First-principles data

| crystal | space group | method | cell volume per atom [A^3/atom] |
|---|---|---|---|
| TaNbAg3 | Cmcm | PET-OMAD-S (machine-learned potential) | 16.8 |
| Ti3Ni3GeSi2 | P-62m | DFT-r2SCAN | 13.2 |